DFT results

compound & symmetry & system & method & remark & surface energy [J/m2] \\
\hline
Ag2AlBSe4 & I-4 & (100) surface, 11.5 Å film & DFT-PBEsol & - & 0.6 \\
TaTiCN & R3m & (11-20) slab, t_film = 6.1 Å & DFT-r2SCAN & - & 3.2 \\
Ir₂CaO₆ & P-31m & (10-11) slab, t_film = 6.6 Å & PET-OMat-S (machine-learned potential) & - & 0.8 \\
AlFeMnMo & F-43m & (110) slab, t_film = 8.2 Å & MACE-MPA-0 (machine-learned potential) & - & 2.2 \\
Ga₄IrFeY₂ & Amm2 & (010) slab, t_film = 8.4 Å & HISS & not the ground state; doubtful: it includes the strain energy of another functional's geometry & 1.5 \\
AlIrMn₂ & F-43m & (110) slab, t_film = 8.3 Å & MACE-MPA-0 (machine-learned potential) & - & 1.9 \\
WMgCa₂N₄ & Pmn2₁ & (110) slab, t_film = 9.5 Å & SCAN & doubtful: it includes the strain energy of another functional's geometry & 0.9 \\
MnSc₆As₂ & P-62m & (10-10) slab, t_film = 6.2 Å & r2SCAN+rVV10 & - & 1.3 \\